Calculated properties

Al1 Au6 Sn1 [C2/m, no. 12]; DFT-r2SCAN; imaginary part of the dielectric constant due to interband transitions at 3 eV: 9.8; imaginary part of the dielectric constant due to interband transitions at 5 eV: 4.6
AgZn4Ga4 [I4/mmm]; DFT-r2SCAN; number of electrons in occupied 4d states per Ag atom: 9.8; occupied Ag 4d band center relative to the Fermi level: -5.68 eV; number of electrons in occupied 3d states per Zn atom: 10; occupied Zn 3d band center relative to the Fermi level: -7.90 eV; number of electrons in occupied 4s states per Ga atom: 1.4; occupied Ga 4s band center relative to the Fermi level: -6.01 eV
Ga4 La1 Pd6 [P6̄m2, no. 187]; DFT-r2SCAN (remark: metallic, and in good metals electrons carry most of the heat); ratio of bulk to shear moduli (K/G): 3.31; longitudinal speed of sound: 4.52 km s⁻¹; transverse acoustic velocity: 2.10 km s⁻¹; average sound velocity: 2.36 km s⁻¹; Debye temperature: 275 K; κL,min: 0.74 W/m-K
Ba1 Pt2 Sn2 [P4/nmm, no. 129]; DFT-r2SCAN; Fermi-level DOS including spin-orbit effects: 0.47 per eV per atom
Ag2 S1 Se2 Te1 [Cc, no. 9]; r2SCAN+rVV10 shifted to the HSE06 gap; static refractive index n(0): 3.50; optical permittivity ε_opt: 12.3; n at 589 nm: 4.41; birefringence in the long-wavelength limit: 0.261; birefringence (λ = 589 nm): 0.993; photon energy hν at the 1 per micron onset of direct absorption: 1.63 eV
Mg14ZnBi [Amm2]; DFT-r2SCAN; Fermi-level DOS including spin-orbit effects: 0.37 per eV per atom
Bi2 Mg1 [Cmcm, no. 63]; r2SCAN+rVV10; real permittivity ε′ at 633 nm: -21; imaginary part of the dielectric function at 633 nm: 20
S [C222₁, no. 20]; r2SCAN+rVV10; shear modulus μ: 7.3 GPa; E: 18.0 GPa; lateral contraction ratio ν: 0.24; D_calc: 2.15 g/cm³; bulk modulus under hydrostatic loading: 11.3 GPa; universal anisotropy index (5G_V/GR + KV/KR − 6): 2.5 [lab value: S (Fddd): Young's modulus 19.5 GPa; S (amorphous, glassy): Poisson's ratio 0.379 (273 K), bulk modulus 7.9 GPa (273 K); S (orthorhombic, Fddd): shear modulus 5.3 GPa (single crystal, 298 K, isotropic aggregate value); S (rhombic α, Fddd): density 2.07 g/cm³ (293 K)]
Ni4 Pd1 [Immm, no. 71]; DFT-r2SCAN; number of electrons in occupied 3d states per Ni atom: 8.8; occupied Ni 3d band center relative to the Fermi level: -2.28 eV; number of electrons in occupied 4d states per Pd atom: 9.3; occupied Pd 4d band center relative to the Fermi level: -3.56 eV
Au2 Pd5 Ti1 [I4/mmm, no. 139]; DFT-r2SCAN; imaginary part of the dielectric constant due to interband transitions at 0.5 eV: 60; imaginary part of the dielectric constant due to interband transitions at 0.75 eV: 58; imaginary part of the dielectric constant due to interband transitions at 1 eV: 62; imaginary part of the dielectric constant due to interband transitions at 1.25 eV: 46; imaginary part of the dielectric constant due to interband transitions at 1.5 eV: 42; imaginary part of the dielectric constant due to interband transitions at 2 eV: 33
Ba1 S2 Se1 V1 [Amm2, no. 38]; DFT-r2SCAN; (ρλ)_max (worst transport axis): 242 ×10⁻¹⁶ Ω m²; transport spin polarisation: 84 %
F1 O3 Se1 Tm1 [P2₁/c, no. 14]; DFT-r2SCAN; Bader volume averaged over Tm sites: 11.8 Å^3; Bader volume averaged over Se sites: 13.3 Å^3; Bader volume averaged over O sites: 13.4 Å^3; Bader volume averaged over F sites: 12.2 Å^3
Al5 Cu6 [Cmmm, no. 65]; DFT-r2SCAN; number of electrons in occupied 3d states per Cu atom: 9.7; occupied Cu 3d band center relative to the Fermi level: -4.02 eV; number of electrons in occupied 3p states per Al atom: 2.6; occupied Al 3p band center relative to the Fermi level: -4.35 eV
Cr1 Sb2 Se4 [C2/m, no. 12]; r2SCAN+rVV10; volume per atom: 25 Å³ per atom
Ca1 La2 Nb1 O6 [R3̄, no. 148]; DFT-r2SCAN; magnetic moment at the La site: 0.04 Bohr magnetons; magnetic moment at the Nb site: 0.38 Bohr magnetons
Mn1 Sn1 [P6/mmm, no. 191]; DFT-r2SCAN; DOS at EF: 0.41 per eV per atom
Mg1 Mn4 O22 Si8 [P1, no. 1]; DFT-HSE06; theoretical VBM–CBM gap: 2.0 eV
La3Rh3Ga2 [Cmcm]; DFT-r2SCAN; reflectivity at 450 nm: 54 %; reflectivity at 550 nm: 52 %; reflectivity at 633 nm: 53 %; reflectivity at 650 nm: 54 %
Nb(S2)(P2S6) [Cmce]; r2SCAN+rVV10; shear modulus μ: 10.9 GPa; E: 26.4 GPa; lateral contraction ratio ν: 0.21; D_calc: 2.43 g/cm³; bulk modulus under hydrostatic loading: 10.1 GPa; universal anisotropy index (5G_V/GR + KV/KR − 6): 4.7
B1 K2 Na1 P2 [C2/m, no. 12]; r2SCAN+rVV10 shifted to the HSE06 gap; static refractive index n(0): 2.18; optical permittivity ε_opt: 4.74; n at 589 nm: 2.41; birefringence in the long-wavelength limit: 0.423; birefringence (λ = 589 nm): 0.642; photon energy hν at the 1 per micron onset of direct absorption: 2.90 eV
VPd6Au2 [P-62m]; DFT-r2SCAN (remark: metallic, and in good metals electrons carry most of the heat); ratio of bulk to shear moduli (K/G): 3.82; longitudinal speed of sound: 4.18 km s⁻¹; transverse acoustic velocity: 1.84 km s⁻¹; average sound velocity: 2.08 km s⁻¹; Debye temperature: 249 K; κL,min: 0.71 W/m-K
NbNiRuGa [I-4m2]; DFT-r2SCAN; imaginary part of the dielectric constant due to interband transitions at 0.5 eV: 48; imaginary part of the dielectric constant due to interband transitions at 0.75 eV: 44; imaginary part of the dielectric constant due to interband transitions at 1 eV: 28; imaginary part of the dielectric constant due to interband transitions at 1.25 eV: 32; imaginary part of the dielectric constant due to interband transitions at 1.5 eV: 37; imaginary part of the dielectric constant due to interband transitions at 2 eV: 33
Ba₂CmRuO₆ [Fm3̄m, no. 225]; DFT-r2SCAN; size of the spin moment μS per curium atom with spin-orbit interaction included: 5.93 Bohr magnetons; modulus of the Ru atomic spin moment with SO coupling: 1.48 Bohr magnetons; spin contribution to the total magnetic moment with SOC: 3.83 μB per formula unit
Ga5 In1 [Immm, no. 71]; DFT-r2SCAN; number of electrons in occupied 4p states per Ga atom: 2.0; occupied Ga 4p band center relative to the Fermi level: -3.90 eV